r2SCAN meta-GGA gives ZnIrRuGe (F$\bar{4}$3m, no. 216) a R(450 nm) of 47 %, a R(550 nm) of 45 %, a R(633 nm) of 40 % and a R(650 nm) of 39 %.